DFT results

compound, space group, case, functional, remark, CBM effective mass [m0]
As1 Co1 O4, C2/m, -, vdW-DF2, doubtful, 1.04
Al3 B1 In1 P5, R3m, -, LDA, -, 0.21
Al1 Mg1 Sc1 Te4, I-4, -1% [110] uniaxial strain, PBEsol, -, 0.50
CH7P7O4, Pc, -1% (100) biaxial strain, r2SCAN+D3(BJ), doubtful: the result may have an error that comes from the set-up or the analysis, 2.53
Al1 La2 O6 Sc1, I4/m, -, PBEsol, -, 0.68
Ag1 Eu1 F1 Te1, P4/nmm, -, HSE06, -, 0.23
Li2HfS2Se, C2/m, -, r²SCAN, doubtful, 0.80
C18H10Cl2N2, P21/c, -, HISS, doubtful, 3.03